{"formula": "gaseous GaMe(PH3)", "case": "name: methyl(phosphine)gallium", "xc": "ωB97M-V//ωB97X-D3(BJ)", "remark": "a structure keeps a stray imaginary mode; more diffuse functions might bind the anion more; the ion is at best metastable", "Ga 4p share of the extra electron's orbital in the relaxed anion [%]": 74, "H 1s share of the extra electron's orbital in the relaxed anion [%]": 12, "P 3p share of the extra electron's orbital in the relaxed anion [%]": 9, "share of the extra electron's orbital in the relaxed anion that lies outside the free atoms' occupied shells [%]": 5, "root-mean-square radius of the extra electron's orbital in the relaxed anion [Å]": 2.6}
{"formula": "amorphous mixed oxide of indium, gallium and zinc in the atomic proportions 3:1:1", "case": "O atom (bonded to 3 In and 1 Zn; 3.12 Å from the defect) at an O vacancy holding one H (charge -1; as H on metal; the missing O was bonded to 3 In; nearest metals In at 1.8 Å, In at 1.9 Å, In at 2.1 Å, Ga at 3.5 Å and In at 3.7 Å)", "xc": "LAK on r2SCAN geometries", "remark": "such values missed their lab check; a learned potential made the glass; it may ionize in a larger cell; metals trap two of the electrons, and in HSE06 such forms are almost never as stable as charge +1", "quadrupole coupling C_Q of ¹⁷O [MHz]": -0.99}
{"formula": "interstitial O in amorphous Ga-Zn oxide (Ga:Zn = 1:5)", "case": "Fermi level at the conduction band minimum, against ½O2", "xc": "HSE", "remark": "a learned potential made the glass; not checked against measurements, and a related check on crystals missed", "standard deviation over sites of the formation energy (charge 0) [eV]": 0.14, "standard deviation over sites of the formation energy (charge -2) [eV]": 0.20}
{"formula": "tetragonal P42/nmc HfO2 with Si substituting 6.25% of the cations", "case": "epitaxially strained to the (001) plane of the polar phase at +1% biaxial strain, in its own lowest-energy orientation, single Hf30Si2O64 SQS", "xc": "r2SCAN+rVV10", "remark": "not checked against measurements; the tetragonal cell is distorted, and is tetragonal only on average", "shortest edge of the pseudocubic cell [Å]": 5.010, "middle edge of the pseudocubic cell [Å]": 5.037, "longest edge of the pseudocubic cell [Å]": 5.323}
{"formula": "wurtzite AlN with Nd on 25% of the cation sites", "case": "stress-free, one quasi-random Al36Nd12N48 cell", "xc": "r2SCAN+rVV10", "effective coordination number of Al": 3.9, "mean bond length of Al [Å]": 1.920, "effective coordination number of Nd": 4.1, "mean bond length of Nd [Å]": 2.316, "effective coordination number of N": 3.3, "mean bond length of N [Å]": 1.941}
{"formula": "bare Ru(0001)", "case": "trichloro(cyclopentadienyl)hafnium adsorbed on a full inhibitor layer of bis(dimethylamino)dimethylsilane (bound by SiMe2(NMe2)2 → SiC6H17N2* + ½ H2; 1.9 per nm²), less one molecule per cell,, 1.57 nm² cell", "xc": "transition-state theory on r2SCAN+rVV10", "remark": "not checked against measurements; with estimated vibrations", "Arrhenius activation energy of molecular desorption (250 °C) [eV]": 2.45, "log10 of the prefactor of molecular desorption in s⁻¹ (250 °C)": 19.1, "log10 of the rate constant of molecular desorption in s⁻¹ (150 °C)": -10.1, "log10 of the rate constant of molecular desorption in s⁻¹ (250 °C)": -4.5, "log10 of the rate constant of molecular desorption in s⁻¹ (350 °C)": -0.7}
{"formula": "reaction C2* → 2 C* on Al-terminated θ-CuAl2(001)", "xc": "rev-vdW-DF2", "remark": "this method missed its lab check; the saddle has no imaginary mode on a rigid slab", "activation barrier from the adsorbed reactant [eV]": 2.01}
{"formula": "CdSe", "sg": "F-43m", "case": "twin lamella three spacings thick on (111), both faces together", "xc": "PBEsol on r2SCAN geometries", "remark": "not checked against measurements", "fault energy [mJ/m²]": 3.2}
{"formula": "wurtzite ZnO containing 8.33 at.% beryllium relative to total cations", "case": "(0001) film, ε_xx = ε_yy = -2%, single SQS cell (Zn44Be4O48)", "xc": "r2SCAN+rVV10", "density [g/cm³]": 5.803, "effective polar phonon frequency (perpendicular to c) [cm-1]": 434, "effective polar phonon frequency (along c) [cm-1]": 429}
{"formula": "reaction Ru(chd)* → Ru* + chd* on Al-terminated RuAl(100) precovered with 9.3 Al per nm²", "case": "1.07 nm² cell, chd: 1,3-cyclohexadiene", "xc": "harmonic transition-state theory on RPBE//rev-vdW-DF2", "remark": "only an estimate, as no saddle converged", "log10 of the forward rate constant in s⁻¹ (200 °C)": -4.8, "log10 of the forward rate constant in s⁻¹ (300 °C)": -1.5, "log10 of the forward rate constant in s⁻¹ (400 °C)": 0.8, "log10 of the backward rate constant in s⁻¹ (300 °C, per site at unit coverages)": 6.3}
{"formula": "gaseous TeH(SH)", "case": "name: hydrido(sulfanyl)tellurium", "xc": "ωB97M-V//ωB97X-D3(BJ)", "Te 5p share of the orbital emptied by vertical ionization [%]": 94, "root-mean-square radius of the orbital emptied by vertical ionization [Å]": 1.6}
{"formula": "breaking of the Si-O bond in a cluster model of SiO2, Si(OH)F2-OSi(OH)3, by HF with H3O⁺ participation in the aqueous phase", "case": "reactants plus 3 explicit H2O, preformed etchant complex conc. 1 M, associative mechanism", "xc": "r2SCAN-D4/SMD//B3LYP-D4", "remark": "this method missed its lab check", "Gibbs energy barrier at 25 °C (largest rise from the reactants or any minimum reached first) [kJ/mol]": 38.7, "log10 of the Eyring rate per bond in s⁻¹ (25 °C, 1 mol/L of preassociated etchant)": 6.0}
{"formula": "lone platinum atom on a free-standing one-layer 1H-MoSe2 membrane with a small pore of two neighbouring missing Se columns", "xc": "HSE06+rVV10 on r2SCAN+rVV10 geometries", "remark": "not checked against measurements; leaving the opening costs more", "barrier to pass through the sheet from where it lands [eV]": 0.26}
{"formula": "amorphous mixed oxide of indium, gallium and zinc in the atomic proportions 1:2:1", "case": "Zn atom (neighbours O at 1.96, 1.98, 2.01 and 2.07 Å; nearest metal In at 2.89 Å; 4.21 Å from the defect) at an O vacancy (charge +1; the missing O was bonded to 3 Ga; nearest metals Ga at 1.8 Å, Ga at 1.9 Å, Ga at 2.1 Å, Zn at 2.7 Å and Ga at 3.6 Å)", "xc": "HSE06 on r2SCAN geometries", "remark": "not checked against measurements; a learned potential made the glass; the isotropic part lacks core polarization; this form is never the stable one in HSE06", "isotropic ⁶⁷Zn hyperfine coupling [MHz]": 12.0, "principal ⁶⁷Zn hyperfine value (smallest in size) [MHz]": 11.2, "principal ⁶⁷Zn hyperfine value (middle in size) [MHz]": 11.4, "principal ⁶⁷Zn hyperfine value (largest in size) [MHz]": 13.4}
{"formula": "NH3* → NH2* + H* on ethylbenzene-precovered Mo(110) (1.1 molecules/nm²)", "case": "1.75 nm² cell, PhEt: ethylbenzene", "xc": "RPBE//rev-vdW-DF2", "remark": "any barrier to entering the layer is left out", "energy of the transition state relative to the gas-phase reactant [eV]": 0.35}
{"formula": "diamond cubic Si", "sg": "Fd-3m", "case": "Au on Si's site next to interstitial H, charge +1, C1 symmetry, local vibrational mode: the highest of 2, mainly a stretch of Au-H", "xc": "r²SCAN", "share of the mode's kinetic energy (on the defect's H)": 0.99, "angle of the motion from a ⟨111⟩ direction (for the defect's H) [degrees]": 14}
{"formula": "tantalum nitride TaN", "sg": "P-6m2", "case": "WC-type, [2-1-10] tension under a constant hydrostatic pressure of 8 GPa, other stress components relaxed, stress and strain relative to the hydrostatic state", "xc": "r²SCAN", "transverse strain (along [0001], at 15% tensile strain) [%]": -1.7, "transverse strain (along [0001], at 17.5% tensile strain) [%]": -2.0, "transverse strain (along [0001], at 20% tensile strain) [%]": -2.2, "transverse strain (along [0001], at 22.5% tensile strain) [%]": -2.5, "transverse strain (along [0001], at 25% tensile strain) [%]": -2.8, "transverse strain (along [0001], at 26.2% tensile strain) [%]": -3.0}
{"formula": "amorphous mixed oxide of indium, gallium and zinc in the atomic proportions 5:1:3", "case": "O atom (bonded to 3 In and 1 Zn; 3.13 Å from the defect) at an O vacancy holding one H (charge -1; as H on metal; the missing O was bonded to 1 Ga and 2 Zn; nearest metals Zn at 2.0 Å, Zn at 2.0 Å, Ga at 2.1 Å, In at 2.6 Å and Ga at 3.3 Å)", "xc": "HSE06 on r2SCAN geometries", "remark": "such values missed their lab check; a learned potential made the glass; metals trap two of the electrons, and in HSE06 such forms are almost never as stable as charge +1", "quadrupole coupling C_Q of ¹⁷O [MHz]": 2.57}
{"formula": "gaseous SiF2Cl2", "case": "name: dichlorodifluorosilane", "xc": "ωB97M-V//ωB97X-D3(BJ)", "Cl 3p share of the extra electron's orbital in the relaxed anion [%]": 34, "Si 3s share of the extra electron's orbital in the relaxed anion [%]": 32, "Si 3p share of the extra electron's orbital in the relaxed anion [%]": 21, "F 2p share of the extra electron's orbital in the relaxed anion [%]": 5, "share of the extra electron's orbital in the relaxed anion that lies outside the free atoms' occupied shells [%]": 6, "root-mean-square radius of the extra electron's orbital in the relaxed anion [Å]": 2.0}
{"formula": "the gas-phase reaction Sr(guan)2 → Sr(guan) + guan", "case": "guan: N,N'-diisopropyl-2-dimethylamidoguanidinato", "xc": "r2SCAN-D4//PBE0-D3(BJ)", "remark": "not checked against measurements", "bond dissociation enthalpy at 298 K [kJ/mol]": 368.6}
{"formula": "isolated slab with 6 metal-atom layers built from bulk P21/c Hf0.5Zr0.5O2 in the (-111) orientation", "case": "Hf and Zr in alternate planes, bare, doped with 2 N for O and 1 O vacancy per 44 Å² cell, dopants in the second cation layer", "xc": "one-shot HSE06 on r2SCAN+rVV10 orbitals and geometries", "remark": "not checked against measurements; includes a move of the O vacancy to the surface; the k-mesh can miss a band edge", "ionisation energy (face near the dopants) [eV]": 6.91, "ionisation energy (far face) [eV]": 7.48, "electron affinity (face near the dopants) [eV]": 1.87, "electron affinity (far face) [eV]": 2.45, "computed band gap (counting any surface states) [eV]": 5.03}
{"formula": "4H-SiC", "case": "Sr substituting for C, substitutional site 2a, coordination number 4 with Si ligands, mean bond length at the site 1.89 Å", "xc": "DD-RSH-CAM", "remark": "a lower state may be missing", "transition level above valence band (+3/+2) [eV]": 1.64, "transition level below conduction band (+3/+2) [eV]": 1.69, "transition level above valence band (+2/+1) [eV]": 2.10, "transition level below conduction band (+2/+1) [eV]": 1.24, "transition level above valence band (+1/-1) [eV]": 2.80, "transition level below conduction band (+1/-1) [eV]": 0.54}
{"formula": "polar orthorhombic (Pca21) Hf0.5Zr0.5O2", "case": "(111) film at -3% biaxial strain, one quasi-random Hf16Zr16O64 cell, lowest unconstrained path found for polarization reversal in 32 formula units", "xc": "GGA-PBEsol", "remark": "not checked against measurements; the path passes a structure below both polar states", "switching barrier [meV per formula unit]": 19.9}
{"formula": "bare (110) face of tungsten", "case": "reaction MoO2Cl2 → MoO2Cl* + Cl* at a full inhibitor layer of butanethiol (bound by BuSH → C4H9* + S* + ½ H2; 2.7 per nm²), 1.48 nm² surface unit cell", "xc": "rev-vdW-DF2//r2SCAN+rVV10", "remark": "not checked against measurements; the inhibitors move aside, over an unknown barrier", "reaction energy (from the separated reactants to the adsorbed products) [eV]": -2.05}
{"formula": "YRh3B2", "sg": "P6/mmm", "case": "r2SCAN structure", "xc": "GGA-PBEsol", "mean Fermi velocity [×10⁵ m/s]": 5.96}
{"formula": "calcium rhodium boride Ca3Rh8B6", "sg": "Fmmm", "case": "r2SCAN-optimized geometry with lattice parameters a < b < c", "xc": "r2SCAN+SOC", "mean Fermi velocity [×10⁵ m/s]": 4.75}
{"formula": "isolated Ge⁰–Sr⁰ atom pair", "case": "lowest electronic state found, head-on collision, vs. center-of-mass energy", "xc": "scalar-relativistic r2SCAN", "remark": "not checked against measurements", "distance of closest approach (at 1 eV) [Å]": 2.138, "distance of closest approach (at 3 eV) [Å]": 1.961, "distance of closest approach (at 10 eV) [Å]": 1.672, "distance of closest approach (at 30 eV) [Å]": 1.397, "distance of closest approach (at 100 eV) [Å]": 1.096, "distance of closest approach (at 300 eV) [Å]": 0.837}
{"formula": "indium arsenide InAs", "case": "F substituting for As, uncharged, F shifted off its lattice site, akin to an interstitial next to a vacancy, 1E20 defects per cm³", "xc": "HSE06 (partly with r2SCAN force constants) + T-matrix and Boltzmann transport", "remark": "the same calculation in r2SCAN missed its lab check; rough, as a distortion around the defect is nearly unstable", "mean phonon-defect scattering rate (0.5 THz) [ns⁻¹]": 0.46, "mean phonon-defect scattering rate (1 THz) [ns⁻¹]": 22, "mean phonon-defect scattering rate (1.5 THz) [ns⁻¹]": 55, "mean phonon-defect scattering rate (2 THz) [ns⁻¹]": 77}
{"formula": "amorphous SiO2 surface with an OH density of 4.1 nm⁻²", "case": "bis(cyclopentadienyl)cobalt adsorbed on a full inhibitor layer of acetic acid (bound by AcOH + OH* → C2H3O2* + H2O; 3.4 per nm²), surface cell area 1.45 nm², p = 10 Pa", "xc": "transition-state theory on optB88-vdW//r2SCAN+rVV10", "remark": "not checked against measurements; one patch of a glass that a learned potential made; the slab has a lower form; with estimated vibrations", "log10 of the equilibrium fractional coverage by the intact molecule, ignoring reactions (250 °C)": -5.3}
{"formula": "the gas-phase ion-pair formation e⁻ + GeCl3(OSiH3) → GeCl2(OSiH3)⁺ + Cl⁻ + e⁻", "xc": "r2SCAN-D4//ωB97X-D3(BJ)", "remark": "not checked against measurements", "thermochemical threshold energy at 0 K [eV]": 8.43}
{"formula": "the gas-phase dissociative electron attachment e⁻ + SiMeF3 → SiF3⁻ + CH3", "xc": "PBE0-D3(BJ)//ωB97X-D3(BJ)", "remark": "not checked against measurements", "thermochemical threshold energy at 0 K [eV]": 1.93}
{"formula": "SiMe3Cl adsorbed on hydroxylated anatase TiO2(001), with 4.7 terminal OH per nm²", "case": "coverage 0.78 per nm², intact", "xc": "ωB97M-V//r2SCAN+rVV10", "remark": "not checked against measurements; the real surface's reconstruction is left out", "adsorption energy (negative if bound) [eV]": -0.63}